PBE+D3(BJ) predicts that a neutral Se vacancy in ZrSSe [P-6m2] (24-atom cell) has an average outward relaxation of the first-neighbor shell around the defect of 0.232 Å and a largest displacement of a host atom of 0.528 Å.

GGA-PBEsol gives La2TaAsO8 [Cm] an enthalpy of formation of -2.81 eV per atom.

DFT-LDA predicts that the (11-20) face of ordered Cd0.5Zn0.5S [R3m] (4.0 Å thick film) has an IP of 6.35 eV.

GGA-PBE predicts that the (110) surface of Cs2MoTlF6 [Fm-3m] (10.1 Å film) has an IP of 3.05 eV.

GGA-PBE predicts that SnPbGe2 [P3m1] has an enthalpy of formation of 0.16 eV per atom.

GGA-PBE predicts that the (11-20) face of Ba2PtAuAs2 [P-6m2] (8.9 Å thick film) has a theoretical energy gap of 0.00 eV.

r²SCAN predicts that a neutral Ta-on-Nb antisite defect (TaNb) (site 2 of 3) in HfTa2Nb3N6 [Pm] (24-atom supercell) has an electronic density of states near the Fermi level (within about 0.4 eV) of 0.258 states/eV per atom.

r²SCAN gives a Ge atom occupying an Al lattice site (GeAl) in chalcopyrite silver thioaluminate [I-42d] (substitution level 1/8) a total spin magnetic moment of the cell of 0.998 μ_B and a highest spin magnetic moment among all atomic sites of 0.182 μ_B.